Computed values

When HfFeIr$_6$ (space group Fm-3m) (on the lattice of HfTaIr6) is calculated with MS1, the density of states within about 0.2 eV of the Fermi level is 1.027 states/eV per atom, the spin polarisation near the Fermi level is 34.19 % and the largest spin moment on one atom is 3.362 μB.

We ran WC on Na$_5$CuO$_2$Te (space group P4/mmm) (remark: doubtful: it includes the strain energy of another functional's geometry) and found that its formation energy is -1.1 eV per atom.

As measured, SnO2 (P42/mnm) has a formation enthalpy of -580.2 kJ/mol. When SnO$_2$ (space group Pbca) is calculated with AM05 (remark: doubtful: it includes the strain energy of another functional's geometry), the formation energy is -1.6 eV per atom.

When Sc4CSeS2 (space group P-1) (+2.4% biaxial strain in the (001) plane, other dimensions held) is calculated with HSE06 hybrid DFT, the calculated band gap is 0.0 eV.

We ran vdW-DF2 on MoAg4 (space group I4/m) and found that its formation energy is 0.5 eV per atom.

We ran DFT-LDA on Pt$_4$Rh$_2$NiAl$_7$ (space group C2/m) and found that its density of states within about 0.4 eV of the Fermi level is 0.413 states/eV per atom.

We ran Stillinger-Weber (force field) on Cd$_2$Zn$_2$S$_3$Se (space group R3m) and found that its volume is 23 Å³ per atom.

When Mg$_2$Hg$_2$STe$_3$ (space group R3m) is calculated with r2SCAN meta-GGA, the calculated band gap is 0.0 eV.

When Cd$_8$SeS$_3$Te$_4$ (space group C2) is calculated with DFT (PBEsol), the mean electron effective mass is 0.07 electron masses.

We ran WC on NiPt$_3$ (space group P4/mmm) (remark: not the ground state) and found that its density of states within about 0.2 eV of the Fermi level is 1.585 states/eV per atom, its mean Fermi velocity is 3.181 10⁵ m/s, its spin polarisation near the Fermi level is -17.35 %, its largest spin moment on one atom is 0.712 μB and its orbital moment of the most magnetic element is 0.007 μB.

We ran r2SCAN meta-GGA on Fe$_7$Co$_2$Al$_3$ (space group Immm) (Immm order with 33% unlike pairs) (remark: doubtful: it includes the strain energy of another functional's geometry) and found that its formation energy is -0.2 eV per atom.

We ran OFR2 on ZrV$_2$S$_4$ (space group Cm) (on the lattice of ZrV2Se4) and found that its net magnetic moment is 0.0 μB per atom.

When Ba$_2$Zr$_2$N$_5$ (space group P4/mmm) is calculated with MACE-MPA-0 (machine-learned potential), the elastic constant C44 is 39.97 GPa, the Poisson's ratio (Hill average) is 0.350, the longitudinal speed of sound in a polycrystal is 5.101 km/s, the transverse speed of sound in a polycrystal is 2.447 km/s and the elastic Debye temperature is 312.1 K.

We ran PET-OMat-S (machine-learned potential) on TiNi$_5$ (space group P6$_3$/mmc) and found that its formation energy is -0.2 eV per atom.

When UVC$_2$ (space group Pnma) (+2.25% uniaxial strain along [001], other dimensions held) is calculated with DFT (PBEsol), the density of states within about 0.4 eV of the Fermi level is 0.968 states/eV per atom, the energy relative to the unstrained cell is 8.482 meV/atom and the uniaxial stress, positive in tension is 10.17 GPa.

When Hf$_2$SnS$_4$Te$_2$ (space group P3m1) (-2.4% biaxial strain in the (0001) plane) is calculated with revTPSS, the density of states within about 0.2 eV of the Fermi level is 0.293 states/eV per atom.